First-principles data

| Formula | Space group | Case | Functional | Remark | Result |
|---|---|---|---|---|---|
| Ag | Fm3̄m, #225 | neutral N interstitial defect (Nᵢ), 27-atom host supercell | r2SCAN+D4 | doubtful: the k-mesh, or the interpolation on it, may be too coarse | density of states within about 0.4 eV of the Fermi level 0.313 states/eV per atom |
| Co₂NiSi₆ | P3̄m1, #164 | neutral Si antisite on the Ni site (SiNi), 36-atom host supercell | PW91 | - | density of states within about 0.4 eV of the Fermi level 0.251 states/eV per atom |
| Pd₂Pt₂GeSi₃ | Pm, #6 | neutral Pt vacancy (VPt) (next to 2 Ge, 4 Pd and 4 Si), 32-atom host supercell | PBE | - | density of states within about 0.4 eV of the Fermi level 0.281 states/eV per atom |
| IrPdGe | P31m, #157 | Al-on-Ge substitution (AlGe) (next to 3 Ir and 6 Pd), substituted fraction x = 1/9 | PBE | - | density of states within about 0.4 eV of the Fermi level 0.694 states/eV per atom |
| MnFePd₃Ni₃ | Pmmm, #47 | Li-on-Pd substitution (LiPd) (next to 4 Mn, 4 Ni and 4 Pd), 16.7% Li-doped | LDA | - | density of states within about 0.4 eV of the Fermi level 0.808 states/eV per atom; spin polarisation near the Fermi level -23.10 %; net spin moment of the cell 18.08 μB; largest spin moment on one atom 3.637 μB |
| Ti₂CoNiSi₂ | P2₁/m, #11 | - | r²SCAN | - | density of states within about 0.4 eV of the Fermi level 0.651 states/eV per atom |
| VNb₂CN₂ | P6̄m2, #187 | Sb-on-vanadium substitution (Sb(V)), substituted fraction x = 1/4 | r²SCAN | - | density of states within about 0.4 eV of the Fermi level 0.423 states/eV per atom |
| NbW₂S₄Se₂ | Cm, #8 | Al-on-W substitution (AlW) (next to 3 S and 3 Se), 16.7% Al-doped | GFN1-xTB (tight binding) | doubtful: it relaxed to a cell whose proportions differ from the given one's by over 8% | density of states within about 0.4 eV of the Fermi level 0.398 states/eV per atom |